Calculated properties

- freestanding ZrO₂ membrane with (111) faces and 6 cation layers, derived from the polar oIII polymorph (Pca2_1), polar axis [001], no adsorbates: r2SCAN+rVV10 (remark: not checked against measurements; includes the effect of the field from its faces' net charge) slab energy in excess of the bulk crystal divided by the total area of both surfaces 1.619 J/m², ΔE_tot w.r.t. the bulk P21/c phase 420.1 meV per cation